First-principles data

| Formula | Space group | System | Functional | Lattice constant a [Å] | Lattice constant c [Å] | Mean distance from the doped site to its 4 nearest neighbours [Å] | Change in volume per atom [%] |
|---|---|---|---|---|---|---|---|
| Zn₄GeSi₃N₈ | #81 | Mg at the Zn position (MgZn) (site 3 of 3), 1/8 substitution | DFT (r2SCAN) | 4.482 | 8.405 | 2.049 | 0.380 |